First-principles data

LiH6AsO6 (P3) | r²SCAN+rVV10 | net magnetic moment μ 0.00 μB per atom
Be3O(CN2)2 (P-3m1) | r²SCAN | mass density 2.71 g cm⁻³ | atomization energy per atom 5.52 eV per atom